Computed values

Li3BiO4 [P2/c] by PBEsol+D3(BJ) -> calculated widest gap near the Fermi level 2.302 eV, calculated gap between filled and empty levels 1.685 eV
Na2BaMgP2O8 [P-3] by r²SCAN+D4 -> calculated widest gap near the Fermi level 6.136 eV, calculated gap between filled and empty levels 6.136 eV
Cs3RbCd2Pb2 [Pm], point defect Sb_{Pb} (8-fold site), substitution level 1/8 by HSE06 -> calculated widest gap near the Fermi level 0.430 eV, calculated gap between filled and empty levels 0.000 eV
Na3TaS4 (sodium tetrathiotantalate) [I-42m], vanadium substitutional on Ta, substitution level 1/5 by PBEsol -> calculated widest gap near the Fermi level 1.991 eV, calculated gap between filled and empty levels 1.991 eV